{"compound": "bond scission of adsorbed CH3CH2CH2CH2 that gives CH3CH2CHCH2* and H* on iridium (100)", "method": "harmonic transition-state theory on RPBE//rev-vdW-DF2", "log10(k_f/s⁻¹) at 200 °C": 10.2, "log10(k_f/s⁻¹) at 300 °C": 10.7, "log10(k_f/s⁻¹) at 400 °C": 11.0, "log10 of the reverse reaction rate per site in s⁻¹ at unit coverages and 300 °C": 6.7}